Calculated properties

We ran rev-vdW-DF2 on the reaction Si3H8* → SiH3SiHSiH3* + H* on Si-terminated TaSi2(10-12) (remark: this method missed its lab check; the barrier may be too low, as DFT didn't follow the whole path; it probably has a faster way to split) and found that its forward barrier E_a,fwd, referenced to the adsorbed reactant is 0.31 eV and its transition-state energy relative to the gas-phase reactant is -0.84 eV.
We ran HSE06 hybrid DFT on B on Ge's site next to a vacancy of Si in zinc-blende SiGe in F-43m (an ordered alloy, charge -1, spin 1, about C3v symmetry, nucleus: Ge with 4 Si at 2.40 to 2.41 Å, 4.08 Å from the atom with the most spin, mean of 3 alike) (remark: the ground state is unsure; the isotropic part lacks core polarization) and found that its smallest-magnitude principal value of the ⁷³Ge hyperfine tensor is -3.36 MHz, its ⁷³Ge hyperfine principal value A_2 (ordered by magnitude) is -3.48 MHz and its germanium-73 hyperfine interaction along the principal axis of strongest coupling is -5.73 MHz.
When the reaction CH3* → CH2* + H* on Si-terminated hexagonal MoSi2(10-11) is calculated with harmonic transition-state theory on rev-vdW-DF2 (remark: this method missed its lab check on barriers), the log₁₀ of the forward rate constant k_f (s⁻¹) at 200 °C is 4.4, the log₁₀ of the forward rate constant k_f (s⁻¹) at 300 °C is 5.8, the log₁₀ of the forward rate constant k_f (s⁻¹) at 400 °C is 6.8 and the log10(k_rev/s⁻¹) at 300 °C, per site at unit coverages is 5.5.
When Cl-decorated O vacancy near the interface of amorphous SiO₂ on amorphous InGaZnO₄ (interface model 2) (5.7 Å into the a-SiO₂ from interface 1) is calculated with r2SCAN meta-GGA (remark: one site in one model; not checked against measurements), the energy change on passivation, atoms exchanged with Cl₂ molecules, Fermi level at midgap of amorphous InGaZnO₄ (negative if exothermic) is -1.83 eV and the passivation energy relative to HCl less 1/2 H₂, E_F at midgap of amorphous InGaZnO₄ (negative if exothermic) is -0.87 eV.